Computed values

## Ti5Rh4Au (Pmmm)
r²SCAN results
ρ_calc: 9.27 g/cm3

## Nb₃IrN (Cmcm, No. 63)
r²SCAN results
remark: elastically unstable
ρ_calc: 11 g/cm3

## CaTiSe₃ (P6₃/mmc, No. 194)
r2SCAN+rVV10 results
ρ_calc: 4.56 g/cm3

## Cu2AuAsSe4 (I-42m)
r²SCAN results
ρ_calc: 6.56 g/cm3

## Ba₆Sr₂Pd (Fm3̄m, No. 225)
r²SCAN results
ρ_calc: 3.47 g/cm3

## β-YSF
r²SCAN results
ρ_calc: 3.92 g/cm3
measured: density 3.97 g/cm³ (hexagonal β, X-ray density)

## Sc₂Ru₅ZnB₂ (P4/mbm, No. 127)
r²SCAN results
ρ_calc: 8.69 g/cm3

## AgZn₃Al₃ (P6₃/m, No. 176)
r²SCAN results
remark: elastically unstable
ρ_calc: 5.86 g/cm3